First-principles data

[r²SCAN ΔSCF on HSE06 geometries] simulation model 2 of a non-crystalline SiO2 layer over non-crystalline InGaZnO4, O atom (bonded to 2 Si at 1.61 to 1.62 Å with an angle of 142°; 2.9 Å from the defect's centre; 2.4 Å into the amorphous SiO2 from the interface) at an O vacancy with added Cl (charge +1; 0.4 Å into the amorphous SiO2 from the interface) in a stack (remark: atoms' shifts narrowly missed their lab check; one small model of the interface; includes a wider rearrangement of the stack): O 1s chemical shift relative to the same atom in the absence of the defect = -0.49 eV